Computed values

## Ru₂Ni₂VSi₃ [P-4m2]
BEEF-vdW results
remark: doubtful: it includes the strain energy of another functional's geometry
VRu₄Si₃–VNi₄Si₃ mixing energy (P4/mmm endmembers as reference): 59.22 meV atom⁻¹